Simulation summary

With r2SCAN meta-GGA, we obtain for Ru5PdAl6 (Immm) a ħω_max of 45 meV.